Simulation summary

Crystal  Symmetry  Functional  Remark  Result
LaLuCl$_{2}$Br$_{4}$  C2, #5  r2SCAN meta-GGA  doubtful: it includes the strain energy of another functional's geometry  ΔE$_{f}$ -2.4 eV atom⁻¹
MnTaSe$_{3}$  P2$_{1}$/m, #11  HSE06 hybrid DFT  -  density of states within about 0.2 eV of the Fermi energy 0.468 states/eV per atom; largest local magnetic moment (spin contribution) 4.128 μ_B